- the reaction CH3CH2I* → CH2CH2I* + H* on Rh(111) precovered with 1.9 (Cp) per nm², 1.57 nm² cell: harmonic transition-state theory on optB88-vdW//rev-vdW-DF2 (remark: the same calculation in rev-vdW-DF2 missed its lab check on clean surfaces' barriers; any barrier to entering the layer is left out; only an estimate, as no saddle converged; further bonds break past the saddle) log10 of the unblocked reaction probability per gas-surface encounter at 300 °C (no blocking by the layer) -0.6
- α-quartz SiO2, C atom occupying an O lattice site complexed with a Na interstitial defect (C(O)–Na(i)), charge 0, spin 1/2, about C1 symmetry, nucleus: O with 2 Si at 1.61 to 1.62 Å, 2.79 Å from the atom with the most spin: hybrid DFT (HSE06) a_iso(¹⁷O) -4.06 MHz, ¹⁷O anisotropic HFCC A_aniso (A∥ = A_iso + 2A_aniso) -4.94 MHz, ¹⁷O nuclear quadrupole coupling e²Qq/h -5.26 MHz, asymmetry parameter of the electric-field-gradient (EFG) tensor 0.26, Voronoi spin population of the atom 0.027 electrons, s-orbital spin population in the atom's PAW sphere 0.001 electrons
- Si-O bond breaking by OH⁻(aq) in SiO2 modeled as a Si(OSiH3)(OH)2-OSiH3 cluster, with 4 extra explicit water molecules and 1 M etchant, via an associative route: B3LYP-D4/C-PCM (remark: this method missed its lab check) ΔG at 25 °C from the lower to the upper of the two points defining the ωB97M-V barrier 79.9 kJ mol⁻¹
- monoclinic HfO2, S atom occupying an O lattice site complexed with a Ti atom occupying a Hf lattice site (S(O)–Ti(Hf)), charge -2, spin 1, on the O site with 3 Hf at a mean 2.08 Å, about C1 symmetry, nucleus: O with 3 Hf at 2.10 to 2.19 Å and 1 Ti at 2.28 Å, 2.28 Å from the atom with the most spin: hybrid DFT (HSE06) (remark: the sign means little, as η is near 1) ¹⁷O nuclear quadrupole coupling e²Qq/h -0.57 MHz, asymmetry parameter of the electric-field-gradient (EFG) tensor 0.95
- 5-atom Nb cluster on Ru(0001) covered by a full monolayer of H in fcc hollow sites, lowest-energy isomer identified, without surface reaction: r2SCAN+rVV10 (remark: this method missed its lab check; a larger cell may hold a lower, longer shape; rests on an intact structure that is metastable against reacting with the surface) average adatom–adatom binding energy per atom of the cluster, isolated-adatom reference (positive = attractive) 0.16 eV, detachment energy of one atom to an isolated adatom 0.41 eV, per-atom energy with the bulk metal as zero 1.39 eV, binding energy per atom relative to free atoms (positive = bound) 5.37 eV, E_frag (3 + 2 atoms, fragments adsorbed) 1.37 eV
- non-crystalline In-Ga oxide of metal composition In:Ga = 1:1, O atom (bonded to 1 In and 2 Ga; 3.56 Å from the defect) at an O vacancy holding two H (charge 0; as two H on metals; the missing O was bonded to 3 In and 1 Ga; nearest metals In at 1.9 Å, In at 2.1 Å, Ga at 2.4 Å, In at 2.5 Å and In at 3.9 Å): DFT (r2SCAN) (remark: such values missed their lab check; a learned potential made the glass) electric quadrupole coupling constant C_Q of the O-17 nucleus 4.92 MHz, EFG tensor asymmetry 0.32
- antipolar Pbca phase of Hf0.5Zr0.5O2 with Si and Ce substituted on 3.12% and 3.12% of the cation sites, respectively, fully relaxed Hf15Zr15SiCeO64 supercell, one special quasi-random structure: DFT (r2SCAN) (remark: not checked against measurements) pseudocubic short-axis length 5.029 angstrom, middle pseudocubic lattice parameter 5.093 angstrom, length of the longest pseudocubic cell edge 5.242 angstrom
- TiF4 + SiHCl → Ti(SiHClF)F3 (insertion, gas phase): ωB97X-D3(BJ) ΔrS(298 K, 1 bar) -135.7 J/(mol K), ΔZPE_rxn 9.8 kJ mol⁻¹
- Na-B co-doped wurtzite ZnO with 16.7% Na and 16.7% B on the cation sites, fully relaxed Zn32Na8B8O48 supercell, one special quasi-random structure: DFT (PBEsol) (remark: not checked against measurements) kt^2 9.0 %
- Ni at the Mo(110)/TaN(0001) coincidence interface with N-terminated WC-type TaN, A = 1.05 nm² per solute, coincidence lattice of 15:14 surface meshes, azimuthal rotation 0.4°, TaN strained by 1.4% and -0.7%: RPBE (remark: not checked against measurements; an idealized interface, with no sites tried inside the TaN) solute segregation energy to the lowest-energy site from a substitutional site in bulk Mo (negative if bound) -0.51 eV
- gas-phase ligand transfer Ta(N(CH3)2)5 + Si2H6 -> TaH(N(CH3)2)4 + CH3N(CH3)SiH2SiH3: transition-state theory with Eckart tunneling on ωB97M-V//ωB97X-D3(BJ) (remark: not checked against measurements) log₁₀ reaction probability per collision (100 °C, high-pressure limit) -11.7, log₁₀ reaction probability per collision (200 °C, high-pressure limit) -10.6, log₁₀ reaction probability per collision (300 °C, high-pressure limit) -9.9, log₁₀ reaction probability per collision (400 °C, high-pressure limit) -9.4
- wurtzite AlN, Ca atom occupying an Al lattice site complexed with a Ti atom occupying an Al lattice site (Ca(Al)–Ti(Al)), charge -1, spin 1/2, about Cs symmetry, nucleus: Al with 4 N at 1.86 to 1.90 Å, 3.12 Å from the atom with the most spin, mean of 2 alike: DD-PBE0 on HSE06 geometries e²qQ/h of ²⁷Al -2.60 MHz, Voronoi spin population of the atom 0.008 electrons
- F on O's site in amorphous In-Ga-Zn oxide (In:Ga:Zn = 1:1:2), mean over sites: DD-PBE0 (remark: a learned potential made the glass; not checked against measurements; a lower hop is often missed; one hop doesn't show how mobile it is; the sites that gave a value needn't be typical) lowest Em for one F hop, q = +1 1.63 eV
- free sheet of graphene, one impact of a neutral 15 eV Ar atom, incident along the normal, aimed at a point 0.1 Å from the middle of the widest gap between the top atoms, on a line that passes 1.32 Å from C at the top and 1.36 Å from C at the top, slab at 0 K: r2SCAN molecular dynamics (remark: not checked against measurements; one trajectory, not a mean) kinetic energy of the reflected argon atom 1.44 eV, percentage of initial kinetic energy retained by the reflected argon 9.6 %, outgoing angle of the reflected argon atom with respect to the surface normal 1 degrees, lab-frame scattering angle of reflected Ar w.r.t. its incident direction 179 degrees
- Sb on Si's site near the interface of SiO2 on Si0.75Ge0.25(001) strained to Si, z = 1.7 Å into a-SiO2 (z = 0 at interface 1), bonding neighbors: 4 O: hybrid DFT (HSE06) (remark: one site in one model) total spin magnetization in charge state 0 1 μB, minimum bond length at the Sb atom (Sb–O bond), charge state 0 1.936 angstrom, IAO atomic charge of Sb for the defect in charge state 0 1.54 e, largest local magnetic moment by Hirshfeld analysis, on Si, charge state 0 0.39 μB
- (001)-oriented polar orthorhombic Hf0.5Zr0.5O2 (space group Pca2_1) between short-circuited nitrogen-terminated TiN(111) electrodes, 8 cation planes thick, ordered alloy, rock-salt TiN strained to fit the film, abrupt single-domain model, polarization counted from cubic fluorite, with 1/2 O added and 1/2 H added for each outermost cation at its top interface, polarized toward the top interface, at the interface that the polarization points away from: r2SCAN+rVV10 (remark: not checked against measurements; an electrode reconstructed) vertical distance between the outermost film cations and the electrode's surface plane 3.60 angstrom, buckling Δz of the first electrode plane 0.23 angstrom, electrode Bader charge (half nearest the interface) 2.21 e/nm², mean Bader charge on the outermost oxygen atoms of the film -1.29 e, maximum vertical offset Δz of the film's O from its outermost cations (positive toward the electrode) 1.31 angstrom
- Cl at a subsurface interstitial position under TiN(100), most stable subsurface site at depths of 2.15 to 4.3 Å, 1.4 Cl per nm²: BEEF-vdW on rescaled rev-vdW-DF2 geometries (remark: the same calculation in rev-vdW-DF2 missed its lab check on pure metals) E_abs of Cl (gas ref. HCl − 0.5 H2, exothermic negative) 10.18 eV, E − E(Cl on surface) 11.71 eV
- amorphous 2:1:3 indium-gallium-zinc oxide, O atom (bonded to 4 Zn; 3.16 Å from the defect) at an O vacancy (charge +2; the missing O was bonded to 1 Ga and 3 Zn; nearest metals Zn at 2.3 Å, Zn at 2.4 Å, Zn at 2.6 Å, Ga at 3.0 Å and Zn at 3.4 Å): DFT (r2SCAN) (remark: not checked against measurements; a learned potential made the glass; without the cell's charged background, about 0.2 eV higher per unit of positive charge; with the core hole its sign may differ) initial-state oxygen 1s core-electron binding energy minus its mean value in the film without defects 0.02 eV, initial-state contribution to the O 1s binding energy shift, referenced to the same atom with no defect present 0.23 eV
- gaseous Ir(SiH3)(CO)4, name: tetracarbonyl(silyl)iridium: binary-encounter-Bethe (BEB) theory on G0W0 levels//ωB97X-D3(BJ) (remark: not checked against measurements) total cross section for ionization by electron impact at 70 eV 21.8 Å², total cross section for ionization by electron impact at 100 eV 21.7 Å², total cross section for ionization by electron impact at 200 eV 17.9 Å², total cross section for ionization by electron impact at 500 eV 10.9 Å², total cross section for ionization by electron impact at 1000 eV 6.69 Å²
- rutile TiO2, Au atom occupying a Ti lattice site (Au(Ti)), spin moment 1 μB at q = 0, 0 μB at q = -1, metastable structure at q = 0 and -1: DFT (r2SCAN) (remark: one charge is never the lowest (negative U); depends on the cell's size; a lower state was found; such energies were too low in their lab check) vertical optical emission energy, conduction band to defect, charge 0 before capture 0.46 eV, E_opt (vertical), electron photoionization to the conduction band from charge -1 1.84 eV
- Zn2SnO4 (P4122) with 6.25% F substitution for O (3.1×10²¹ cm⁻³), neutral dopants in a periodic supercell, site with 3 Zn and 1 Sn neighbours, lattice fixed at the undoped host's r2SCAN values, site symmetry 1, without spin-orbit coupling: LAK on r2SCAN geometries (remark: the same calculation in HSE06 missed its lab check; another form is close in energy, and other methods may prefer it) ΔEBM (pristine host, rigid-band model, equal electron density) 1.902 eV, electron effective mass from the plasma frequency (undoped host, rigid bands, same n) 0.575 m_0, bare plasma energy for the same number of electrons in the rigid bands of the undoped host 2.72 eV
- otherwise clean InP(110) surface, reaction CH3* → CH2* + H* (decomposition of an adsorbed fragment; the group's H moves to a surface P atom that is three or more bonds from its site, and its C atom bonds to a surface In atom that is two bonds from its site) at two bonded surface atoms (In-CH3 and P-H), surface cell area 1.47 nm²: rev-vdW-DF2//r2SCAN+rVV10 (remark: r2SCAN+rVV10 missed its lab check on barriers) energy barrier 2.71 eV, reverse barrier height Eb,rev 0.88 eV
- zinc blende ZnTe, Co atom occupying a Zn lattice site (Co(Zn)), total spin moment of 3 μB in the 0 charge state and 2 μB in the -1 charge state: DD-r2SCAN (remark: such values missed their lab check) vertical optical emission energy, conduction band to defect, charge 0 before capture 0.70 eV, E_opt (vertical), electron photoionization to the conduction band from charge -1 1.02 eV, Eem^vert (h⁺ capture, initial q = -1) 1.47 eV, vertical optical ionization energy, hole to the valence band, initial charge state 0 1.79 eV
- O-site C near the a-HfO2/a-InGaZn4O7 interface, in the amorphous HfO2, 0.2 Å away from interface 1: HISS (remark: one site in one model; a metastable level in HSE06; the same calculation in HSE06 missed its lab check) ε(-1/-2) − E_VBM, a-InGaZn4O7 3.04 eV
- aqueous-phase oxidation of Cd(OH)(H2O)2-SH (a model cluster for CdS) with H2O2 at the Cd-S bond, multistep oxidation in 1 M etchant with 3 extra explicit solvent waters: PBE0-D3(BJ)/SMD//B3LYP-D4 (remark: this method missed its lab check; includes the metal's uptake of water; the metal may hold too few waters) G(reactant complex) − G(separated reactants) at 25 °C -12.7 kJ mol⁻¹, Gibbs energy of the first transition state relative to the separated reactants (Cd-O forms and Cd-O breaks, 25 °C) 18.0 kJ/mol, ΔG of the intermediate vs. separated reactants (bond intact, new ligand other than H2O on the metal, 25 °C) -4.6 kJ mol⁻¹, free energy of the second transition state (formation of the S-O bond, cleavage of the Cd-S and O-O bonds and hydrogen transfer) with respect to the isolated reactants at 25 °C 105.1 kJ mol⁻¹, relative free energy of the product complex (PC) at 25 °C, with the sum of the isolated reactants set to zero -141.3 kJ mol⁻¹
- NaCl-type SrO with 4 Mg substituted for Sr per 16 formula units, single stress-free SQS cell, P1, axes apc ≤ bpc ≤ cpc: DFT (LDA) (remark: not checked against measurements) cell parameter a 4.890 angstrom, length of lattice vector b 4.896 angstrom, unit cell parameter c 4.952 angstrom, formula-unit volume 29.64 Å³, largest departure of a unit-cell angle from 90° 0.5 degrees
- Cu substituting for Al at the Σ5 (210)[001] symmetric tilt grain boundary in CsCl-type RuAl, one solute atom per 1.19 nm²: RPBE (remark: not checked against measurements) Rice-Wang change in work of separation per solute atom, solute left in its as-cleaved position (negative if embrittling) 0.31 eV
- monoclinic ZrO2, F atom occupying an O lattice site complexed with a Sr atom occupying a Zr lattice site (F(O)–Sr(Zr)), charge 0, spin 1/2, on the O site with 3 Zr at a mean 2.09 Å, about C1 symmetry, nucleus: Zr with 7 O at 2.04 to 2.31 Å, 3.94 Å from the atom with the most spin: DD-PBE0 on HSE06 geometries (remark: this charge is never the stable one; the isotropic part is numerically unsure by about 3 MHz; the isotropic part lacks core polarization) ⁹¹Zr isotropic hyperfine coupling constant -8.79 MHz
- amorphous Si36F8O68 representing fluorosilicate glass (SiOF) with 7 at.% F, reaction Si-O + H2S → Si-SH + H-O of one molecule with one Si-O bond, at one 1.59 Å bond picked as typical, with the attacked Si bonded to 1 F and 3 O, and the leaving O to 2 Si at an angle of 153° to the bond: r2SCAN on r2SCAN+rVV10 geometries (remark: not checked against measurements; the glass is a bond-switching model) initial-state energy (molecule next to the bond) referenced to the free gas and the bare glass 0.01 eV
- H⁺-coupled one-electron reduction of aqueous [TiOF3(OH)]²⁻ to [TiF3(OH)2]²⁻: PBE0-D3(BJ)/SMD//B3LYP-D4 with no outer waters (remark: the same calculation in ωB97M-V/SMD missed its lab check; the method's mean absolute error on like measurements is 0.38 V) standard potential E° vs. SHE -0.78 V
- bare Ni(111), surface Ni atom (bonded to 9 Ni, and to Cl of the adsorbate; level with the adsorbate-free surface's top heavy atom; one of 7 alike) beside the adsorbed product of the step MoCl5 → MoCl4* + Cl*, coverage 1.20 per nm²: PBEsol ΔSCF on r2SCAN+rVV10 geometries (remark: its lab check passed, but had no case like this; the product may have lower forms; about the mean of a spin-split line) Ni 2p3/2 BE shift from the substrate signal -0.44 eV
- bare Co(0001) slab, F atom (bonded to 3 Co of the surface; one of 2 alike) of the adsorbed product of the step WF5* → WF4* + F* (earlier: WF6 dissociates at its bond to F), at a coverage of 1.19/nm²: r2SCAN+rVV10 (remark: the product may have lower forms) distance from F to the nearest surface Co atom 2.00 angstrom, maximum F–Co bond distance to the substrate 2.04 angstrom, z coordinate relative to the highest non-hydrogen atom of the slab without adsorbate 1.4 angstrom